Calculated properties

## B3NP2 [Imm2], +3.6% uniaxial strain along [001], other dimensions held
PET-OMAD-S (machine-learned potential) results
E_strained − E_unstrained: 15.32 meV/atom
uniaxial stress (+ tensile, − compressive): 14.28 GPa

## Zr3S3Se2Te [Cm], biaxially strained by +1.5% in the (001) plane
rVV10 results
E_strained − E_unstrained: 3.839 meV/atom
average of the two in-plane principal stresses (tension taken as positive): 1.678 GPa